DFT results

| crystal | symmetry | case | method | remark | result |
|---|---|---|---|---|---|
| barium gold phosphide (Ba2AuP) | Fm-3m | - | DFT (PBEsol) | - | lowest zone-center optical phonon frequency (negative if imaginary) 63.63 cm^-1 |
| (110) intermetallic Sc5Ir4Pd surface | P4/mmm | 6.7 Å slab | DFT (PBEsol) | - | calculated band gap 0.00 eV |
| tungsten indium oxide (WInO4) | P21/c | - | DFT (r2SCAN) | - | E_form -2.02 eV/atom |
| uranium iridium silicide (UIrSi3) | I4mm | (100)-oriented surface, 8.2 Å slab | MS-PBEl | - | WF 4.09 eV |
| δ-chromium | - | Li on a lattice site (14-fold site), 1/32 substitution | r2SCAN-L | - | electronic density of states near the Fermi level (within about 0.4 eV) 0.839 states/eV per atom |
| Ag2HgGeTe4 | I-42m | (100) surface, 12.7 Å film | DFT (PBEsol) | - | E_vac − E_CBM 4.73 eV |
| Bi2Cl2MgMnS4 | C2/m | - | DFT (PBEsol) | not the ground state | largest atomic spin magnetic moment 4.195 Bohr magnetons |
| iron bismuth fluoride (FeBi2F8) | C2/m | (010)-oriented surface, 11.0 Å slab | HISS | - | net magnetic moment μ 0.36 μB per atom |
| Y6Ga2SeS11 | Cm | - | hybrid DFT (HSE06) | - | calculated band gap 3.01 eV |
| P3SZr4 | R-3m | neutral P-on-S antisite defect, 32-site supercell | DFT (PBEsol) | - | electronic density of states near the Fermi level (within about 0.4 eV) 0.447 states/eV per atom |
| (110) PRhSe surface | P213 | 8.2 Å slab | DFT (r2SCAN) | doubtful: the gap is so narrow that the bands may be crossed or inverted | calculated band gap 0.05 eV |
| magnesium nitride | Ia-3 | Na-for-Mg substitution, 1/24 substitution | M08-SO | - | calculated electronic gap between occupied and empty levels 3.181 eV; total spin moment ms of the cell 1 Bohr magnetons; largest atomic spin magnetic moment 0.512 Bohr magnetons |